Simulation summary

SevenNet-0 (machine-learned potential) predicts that CuPbF6 (P-31c) has a lowest optical phonon at the zone centre (negative if imaginary) of 52.74 cm⁻¹.
MACE-MPA-0 (machine-learned potential) predicts that Ca2HfBiO6 (R3) has a lowest optical phonon at the zone centre (negative if imaginary) of 135.7 cm⁻¹.
PET-OMat-S (machine-learned potential) predicts that Mn2Co4GeSb (P4/mmm) has a lowest optical phonon at the zone centre (negative if imaginary) of 118.1 cm⁻¹.
PBEsol predicts that YNi2TaO6 (R3) has a lowest optical phonon at the zone centre (negative if imaginary) of 146.7 cm⁻¹.
MACE-MPA-0 (machine-learned potential) predicts that TaNbMo2 (Pmmm) has a lowest optical phonon at the zone centre (negative if imaginary) of 141.8 cm⁻¹.
PBEsol predicts that YPd5Te (P4/mmm) has a lowest optical phonon at the zone centre (negative if imaginary) of 98.97 cm⁻¹, a reflectance at 589 nm of 58.76 %, a refractive index at 589 nm of 3.094, an extinction coefficient at 589 nm of 3.640, a refractive index at 193 nm of 1.457 and an extinction coefficient at 193 nm of 1.869.
HSE06 predicts that Sc2Rh4PbAl (P4/mmm) has a lowest optical phonon at the zone centre (negative if imaginary) of 106.9 cm⁻¹.
SevenNet-0 (machine-learned potential) gives V4Fe4Zn3Cu (I4mm) a lowest optical phonon at the zone centre (negative if imaginary) of 76.18 cm⁻¹.
MACE-MPA-0 (machine-learned potential) gives InGaB2N4 (I-42m) a lowest optical phonon at the zone centre (negative if imaginary) of 182.4 cm⁻¹.
rVV10 gives AgCuTeO4 (I-4) a lowest optical phonon at the zone centre (negative if imaginary) of 68.02 cm⁻¹.
rVV10 gives C28H26Ge2 (P-1) a lowest optical phonon at the zone centre (negative if imaginary) of 25.65 cm⁻¹.
PBEsol gives InAl2 (P-3m1) a lowest optical phonon at the zone centre (negative if imaginary) of 42.00 cm⁻¹.
HISS predicts that CaSn2S3 (P-3m1) has a lowest optical phonon at the zone centre (negative if imaginary) of -39.71 cm⁻¹.
GFN1-xTB (tight binding) predicts that rock-salt InN (Fm-3m) (-1.6% biaxial strain in the (001) plane) has a lowest optical phonon at the zone centre (negative if imaginary) of 230.8 cm⁻¹.
HSE06 predicts that Au3TeO3F3 (R3) has a lowest optical phonon at the zone centre (negative if imaginary) of -148.1 cm⁻¹.
PBEsol predicts that NaZnPbSb (F-43m) has a lowest optical phonon at the zone centre (negative if imaginary) of 66.50 cm⁻¹.
PBEsol predicts that FeIr3Ni2 (Cmmm) has a lowest optical phonon at the zone centre (negative if imaginary) of 120.3 cm⁻¹.
SevenNet-0 (machine-learned potential) gives BaSrLaNbO6 (Cm) a lowest optical phonon at the zone centre (negative if imaginary) of 13.75 cm⁻¹.
HSE06+D3(BJ) gives C3H6N2S (P21/c) (at 2 GPa) (remark: doubtful: the cell isn't fully relaxed) a lowest optical phonon at the zone centre (negative if imaginary) of 32.76 cm⁻¹.
Stillinger-Weber (force field) gives HgZn4Se4Te (R3m) a lowest optical phonon at the zone centre (negative if imaginary) of 32.24 cm⁻¹.
PBEsol gives SrCaTeO5 (Cm) a lowest optical phonon at the zone centre (negative if imaginary) of 110.1 cm⁻¹.
PBEsol predicts that AsSeO (I4/mmm) has a lowest optical phonon at the zone centre (negative if imaginary) of -203.2 cm⁻¹.
rev-vdW-DF2 predicts that MgGeO2 (I4mm) (remark: doubtful) has a lowest optical phonon at the zone centre (negative if imaginary) of 118.3 cm⁻¹.
PBEsol gives K3AgH4 (Imm2) a lowest optical phonon at the zone centre (negative if imaginary) of -149.5 cm⁻¹.